DFT results

Ga₃IrY₂ in P6₃/mmc, #194 by HSE -> calculated band gap 0.00 eV
TiCoNi2Al2 in Cmmm, (010) surface, 12.4 Å film by HSE -> work function 4.95 eV